At the SevenNet-0 (machine-learned potential) level, monoclinic Ni$_3$Pd$_2$CoFe$_2$ [C2/m, monoclinic] (biaxially strained by -0.8% in the (010) plane) shows an energy difference ΔE with respect to the unstrained lattice of 1.558 meV per atom and a ⟨σ$_∥$⟩ (tension positive) of -2.573 GPa. At the PBEsol level, a two-dimensional structure of PbSn$_3$S$_2$Se$_2$ (+1.5% in-plane biaxial strain) shows an energy difference ΔE with respect to the unstrained lattice of 3.556 meV per atom and an average in-plane stress (tensile positive) of 0.846 N/m. According to rigid-ion Morse (force field), orthorhombic Zr$_2$SrBaO$_6$ [Cmcm, orthorhombic] (biaxially strained by -1.6% in the (001) plane) has an energy difference ΔE with respect to the unstrained lattice of 8.282 meV per atom and a ⟨σ$_∥$⟩ (tension positive) of -5.758 GPa. According to PBEsol, Ba3ZrTi2O9 [Pmm2] (-0.8% uniaxial strain along [010]) has an energy difference ΔE with respect to the unstrained lattice of 0.728 meV per atom and a tension-positive uniaxial stress of -2.024 GPa. At the MACE-MPA-0 (machine-learned potential) level, monoclinic AlGaB$_2$N$_4$ [Cm, monoclinic] (biaxially strained by -1% in the (100) plane) shows an energy difference ΔE with respect to the unstrained lattice of 2.603 meV per atom and a ⟨σ$_∥$⟩ (tension positive) of -5.050 GPa. At the rigid-ion Morse (force field) level, orthorhombic SnGeO$_4$ [Cmmm, orthorhombic] (biaxially strained by +0.75% in the (001) plane) shows an energy difference ΔE with respect to the unstrained lattice of 1.743 meV per atom and a ⟨σ$_∥$⟩ (tension positive) of 3.459 GPa. According to LDA, trigonal Pt$_3$S$_4$Se$_2$ [P$\bar{3}$m1, trigonal] (biaxially strained by +3% in the (0001) plane, cell otherwise fixed) (remark: doubtful: it includes the strain energy of another functional's geometry) has an energy difference ΔE with respect to the unstrained lattice of 75.91 meV per atom. According to LDA, MoSiC2 [P-4m2] (+2% biaxial strain in the (001) plane) (remark: doubtful) has an energy difference ΔE with respect to the unstrained lattice of 7.809 meV per atom. According to GFN1-xTB (tight binding), orthorhombic SiGe [Ama2, orthorhombic] (-1.6% [100] uniaxial strain) has an energy difference ΔE with respect to the unstrained lattice of 2.110 meV per atom and a tension-positive uniaxial stress of -1.830 GPa. At the PET-OMat-S (machine-learned potential) level, tetragonal NiCo$_3$Fe$_4$ [P4/mmm, tetragonal] (sheared by +2.25% between the [100] and [001] axes) shows an energy difference ΔE with respect to the unstrained lattice of 2.001 meV per atom and a τ of 2.494 GPa. According to PBE, monoclinic LuY$_2$LaO$_6$ [Cm, monoclinic] (biaxially strained by +1.5% in the (100) plane, cell otherwise fixed) has an energy difference ΔE with respect to the unstrained lattice of 6.254 meV per atom and a ⟨σ$_∥$⟩ (tension positive) of 4.733 GPa. At the PET-OMat-S (machine-learned potential) level, tetragonal Zn$_6$WTi [P4/mmm, tetragonal] (biaxially strained by +3% in the (001) plane) shows an energy difference ΔE with respect to the unstrained lattice of 14.03 meV per atom and a ⟨σ$_∥$⟩ (tension positive) of 4.712 GPa. At the CHGNet 0.3.0 (machine-learned potential) level, B-niobium pentoxide [C2/c, monoclinic] (+1% [010] uniaxial strain) shows an energy difference ΔE with respect to the unstrained lattice of 0.409 meV per atom and a tension-positive uniaxial stress of 0.968 GPa. At the PET-OMat-S (machine-learned potential) level, cristobalite-type boron arsenate [I$\bar{4}$, tetragonal] (biaxially strained by -1.5% in the (001) plane) shows an energy difference ΔE with respect to the unstrained lattice of 1.119 meV per atom and a ⟨σ$_∥$⟩ (tension positive) of -1.002 GPa. At the MACE-MPA-0 (machine-learned potential) level, tetragonal Cu$_2$YLaSb$_4$ [P4mm, tetragonal] (-1.2% [100] uniaxial strain) shows an energy difference ΔE with respect to the unstrained lattice of 0.930 meV per atom and a tension-positive uniaxial stress of -1.030 GPa. According to PBE, wurtzite magnesium telluride (biaxially strained by -1.2% in the (0001) plane) has an energy difference ΔE with respect to the unstrained lattice of 1.902 meV per atom and a ⟨σ$_∥$⟩ (tension positive) of -0.739 GPa. According to PBEsol, orthorhombic NbZrHf$_2$O$_8$ [Amm2, orthorhombic] (under uniaxial strain of +1.5% in the [100] direction, other dimensions fixed) has an energy difference ΔE with respect to the unstrained lattice of 2.786 meV per atom and a tension-positive uniaxial stress of 5.876 GPa. According to PET-OMAD-S (machine-learned potential), monoclinic NbTaZr$_2$Si$_4$ [P2/m, monoclinic] (biaxially strained by -1% in the (100) plane) has an energy difference ΔE with respect to the unstrained lattice of 1.056 meV per atom and a ⟨σ$_∥$⟩ (tension positive) of -1.002 GPa. According to PBE+D3(BJ), trigonal Zn$_3$MgS$_3$Te [P3m1, trigonal] (+3% [11$\bar{2}$0] uniaxial strain) has an energy difference ΔE with respect to the unstrained lattice of 3.785 meV per atom and a tension-positive uniaxial stress of 1.796 GPa. According to revPBE+D3(BJ), zincblende mercury telluride (+0.8% [001] uniaxial strain) has an energy difference ΔE with respect to the unstrained lattice of 0.084 meV per atom and a tension-positive uniaxial stress of 0.113 GPa. According to PET-MAD-S 1.6 (machine-learned potential), monoclinic Ge$_3$Si$_3$N$_8$ [Pm, monoclinic] (sheared by +3% between the [100] and [010] axes) has an energy difference ΔE with respect to the unstrained lattice of 2.587 meV per atom and a τ of 2.486 GPa. At the SevenNet-l3i5 (machine-learned potential) level, Cs2FeGaS4 [C2] (+1.5% biaxial strain in the (001) plane) shows an energy difference ΔE with respect to the unstrained lattice of 0.987 meV per atom and a ⟨σ$_∥$⟩ (tension positive) of 0.315 GPa. At the WC level, orthorhombic GaInTe$_2$ [I222, orthorhombic] (biaxially strained by +1% in the (100) plane) shows an energy difference ΔE with respect to the unstrained lattice of 1.047 meV per atom and a ⟨σ$_∥$⟩ (tension positive) of 0.527 GPa. According to PET-OMAD-S (machine-learned potential), tetragonal TiZrBa$_2$O$_6$ [P4/mmm, tetragonal] (-1% [001] uniaxial strain) has an energy difference ΔE with respect to the unstrained lattice of 1.143 meV per atom and a tension-positive uniaxial stress of -2.713 GPa.